compound & symmetry & functional & remark & result \\
\hline
Ni2TiB4 & No. 71 & DFT-r2SCAN & - & elastic constant C11 550 GPa; elastic constant C12 145 GPa; elastic constant C13 126 GPa; elastic constant C22 436 GPa; elastic constant C23 130 GPa; elastic constant C33 609 GPa \\
C4H12Si & No. 62 & r2SCAN+rVV10 & - & elastic constant C44 4.5 GPa; elastic constant C55 3.4 GPa; elastic constant C66 4.4 GPa \\
AuBiBaTe3 & No. 11 & r2SCAN+rVV10 & - & elastic constant C46 -0.2 GPa \\
TaNiAu2 & P4mm & DFT-r2SCAN & - & elastic constant C11 201 GPa; elastic constant C12 168 GPa; elastic constant C13 172 GPa; elastic constant C33 207 GPa; elastic constant C44 64.7 GPa; elastic constant C66 37.6 GPa \\
TiNbIr2 & P4/mmm & DFT-r2SCAN & - & elastic constant C11 457 GPa; elastic constant C12 119 GPa; elastic constant C13 193 GPa; elastic constant C33 423 GPa; elastic constant C44 114 GPa; elastic constant C66 76.2 GPa \\
AuPt2Sr8 & No. 12 & DFT-r2SCAN & - & elastic constant C44 9.4 GPa; elastic constant C55 14.8 GPa; elastic constant C66 15.3 GPa; elastic constant C15 -5.1 GPa; elastic constant C25 1.5 GPa; elastic constant C35 1.0 GPa \\
Cu3TeS3F & No. 160 & DFT-r2SCAN & - & elastic constant C11 108 GPa; elastic constant C12 49.4 GPa; elastic constant C13 45.5 GPa; elastic constant C33 107 GPa; elastic constant C44 13.2 GPa; elastic constant C14 -6.9 GPa \\
Pt5Rh2Mo2 & No. 12 & DFT-r2SCAN & - & elastic constant C44 171 GPa; elastic constant C55 122 GPa; elastic constant C66 158 GPa; elastic constant C15 32.1 GPa; elastic constant C25 6.2 GPa; elastic constant C35 -43.0 GPa \\
molybdenum ferrite & No. 12 & r2SCAN+U & - & elastic constant C46 1.0 GPa \\
Ti2Te & No. 12 & DFT-r2SCAN & - & elastic constant C44 57.1 GPa; elastic constant C55 26.6 GPa; elastic constant C66 63.7 GPa; elastic constant C15 -0.8 GPa; elastic constant C25 5.2 GPa; elastic constant C35 -3.9 GPa \\
C26H40O2 & No. 2 & r2SCAN+rVV10 & - & elastic constant C11 49.2 GPa; elastic constant C12 12.3 GPa; elastic constant C13 16.8 GPa; elastic constant C22 15.1 GPa; elastic constant C23 8.1 GPa; elastic constant C33 16.5 GPa \\
Al2Ir2Sc & No. 127 & DFT-r2SCAN & - & elastic constant C11 230 GPa; elastic constant C12 231 GPa; elastic constant C13 85.1 GPa; elastic constant C33 432 GPa; elastic constant C44 74.4 GPa; elastic constant C66 46.5 GPa \\
Zn2MgCa5 & No. 140 & DFT-r2SCAN & - & elastic constant C11 36.2 GPa; elastic constant C12 22.8 GPa; elastic constant C13 21.6 GPa; elastic constant C33 30.4 GPa; elastic constant C44 14.7 GPa; elastic constant C66 14.1 GPa \\
PtNiLa2 & No. 11 & DFT-r2SCAN & - & elastic constant C46 3.5 GPa \\
Co2Zr4AsP & No. 6 & DFT-r2SCAN & - & elastic constant C11 278 GPa; elastic constant C12 98.3 GPa; elastic constant C13 82.5 GPa; elastic constant C22 232 GPa; elastic constant C23 103 GPa; elastic constant C33 217 GPa \\
titanium oxide sulfate & No. 15 & DFT-r2SCAN & - & elastic constant C11 148 GPa; elastic constant C12 59.8 GPa; elastic constant C13 38.6 GPa; elastic constant C22 171 GPa; elastic constant C23 53.1 GPa; elastic constant C33 141 GPa \\
chromium(III) tantalate & No. 13 & r2SCAN+U & - & elastic constant C11 301 GPa; elastic constant C12 187 GPa; elastic constant C13 168 GPa; elastic constant C22 351 GPa; elastic constant C23 141 GPa; elastic constant C33 398 GPa \\
PtCoSbO6 & No. 102 & r2SCAN+U & - & elastic constant C11 279 GPa; elastic constant C12 210 GPa; elastic constant C13 157 GPa; elastic constant C33 490 GPa; elastic constant C44 109 GPa; elastic constant C66 204 GPa \\
Nd3Cu3Sb4 & I-43d & DFT-r2SCAN & - & elastic constant C11 150 GPa; elastic constant C12 42.8 GPa; elastic constant C44 52.3 GPa \\
Ga4Au4Sr3 & No. 71 & DFT-r2SCAN & - & elastic constant C44 18.3 GPa; elastic constant C55 27.9 GPa; elastic constant C66 20.9 GPa \\
Rh5PtSe8 & No. 216 & DFT-r2SCAN & elastically unstable & elastic constant C11 115 GPa; elastic constant C12 123 GPa; elastic constant C44 30.0 GPa \\
C13H16N4O3 & No. 2 & r2SCAN+rVV10 & - & elastic constant C11 28.8 GPa; elastic constant C12 11.1 GPa; elastic constant C13 8.1 GPa; elastic constant C22 17.7 GPa; elastic constant C23 17.4 GPa; elastic constant C33 34.9 GPa \\
SnK2O2 & No. 19 & DFT-r2SCAN & - & elastic constant C44 16.2 GPa; elastic constant C55 12.1 GPa; elastic constant C66 21.4 GPa \\
Ag2Al2TeS3 & C2 & DFT-r2SCAN & - & elastic constant C44 24.2 GPa; elastic constant C55 17.3 GPa; elastic constant C66 25.1 GPa; elastic constant C15 -9.8 GPa; elastic constant C25 1.0 GPa; elastic constant C35 5.1 GPa \\
AlInMnTe4 & No. 82 & r2SCAN+rVV10 & - & elastic constant C16 -0.1 GPa \\
CdCu2GeSe2S2 & No. 5 & DFT-r2SCAN & - & elastic constant C11 103 GPa; elastic constant C12 59.3 GPa; elastic constant C13 44.6 GPa; elastic constant C22 94.8 GPa; elastic constant C23 60.8 GPa; elastic constant C33 106 GPa \\
Sn2MgY & No. 121 & DFT-r2SCAN & - & elastic constant C11 115 GPa; elastic constant C12 37.6 GPa; elastic constant C13 39.1 GPa; elastic constant C33 106 GPa; elastic constant C44 51.9 GPa; elastic constant C66 35.4 GPa \\
Ir2Co3Ca2B4 & No. 69 & DFT-r2SCAN & - & elastic constant C44 108 GPa; elastic constant C55 113 GPa; elastic constant C66 101 GPa \\
Fe3GeC & No. 15 & DFT-r2SCAN & - & elastic constant C46 -32.5 GPa \\
W2Ir3Ga & P4/mmm & DFT-r2SCAN & - & elastic constant C11 634 GPa; elastic constant C12 123 GPa; elastic constant C13 217 GPa; elastic constant C33 443 GPa; elastic constant C44 170 GPa; elastic constant C66 115 GPa \\
InAgPt2 & No. 123 & DFT-r2SCAN & - & elastic constant C11 229 GPa; elastic constant C12 136 GPa; elastic constant C13 152 GPa; elastic constant C33 227 GPa; elastic constant C44 73.4 GPa; elastic constant C66 75.2 GPa \\
Pt6La2Ge & No. 12 & DFT-r2SCAN & - & elastic constant C44 34.4 GPa; elastic constant C55 35.9 GPa; elastic constant C66 62.5 GPa; elastic constant C15 9.5 GPa; elastic constant C25 -8.2 GPa; elastic constant C35 8.6 GPa \\